First-principles data

Calculations on In3(PO4)2 in I-43d with r2SCAN+SOC yield a magnitude of the valence-band spin splitting of 0.00 meV, a ΔSO (conduction band) of 0.011 eV and a SOC-induced conduction-band spin splitting of 0.00 meV.

With r2SCAN+SOC, we obtain for BaBi2O6 in Fddd a magnitude of the valence-band spin splitting of 0.00 meV, a linear spin-splitting coefficient for holes of 0.00 eV Å, a SOC-induced conduction-band spin splitting of 0.00 meV and a k-linear conduction-band spin-splitting coefficient of 0.00 eV Å.

With r2SCAN+SOC, we obtain for KBe2B3O7 in C2/c a magnitude of the valence-band spin splitting of 0.00 meV, a linear spin-splitting coefficient for holes of 0.00 eV Å, a SOC-induced conduction-band spin splitting of 0.00 meV and a k-linear conduction-band spin-splitting coefficient of 0.00 eV Å.

With r2SCAN+SOC, we obtain for K2BaP2O7 in R32 a magnitude of the valence-band spin splitting of 3 meV and a SOC-induced conduction-band spin splitting of 0.00 meV.